Calculated properties

Within a mean-field microkinetic model on optB88-vdW//rev-vdW-DF2 (worse than guessing on published processes), thermal ALD of Co on Co(0001) from CoCp(CO)2, then HCHO (doses: 10 Pa for 2 s then 100 Pa for 10 s, with 5 s purges) (remark: this model missed its lab check; the model has no sink for the precursor's carbon, so any that stays limits growth; saturation is unsure, as dense layers rebuild the surface; no growth of Co, with solid C favoured; that may be false, as this functional puts deposition too far uphill) is found to have a net Co growth per cycle (100 °C) of 0.00 atoms/nm², a net Co growth per cycle (200 °C) of 0.00 atoms/nm², a net Co growth per cycle (300 °C) of 0.00 atoms/nm² and a net Co growth per cycle (400 °C) of 0.028 atoms/nm².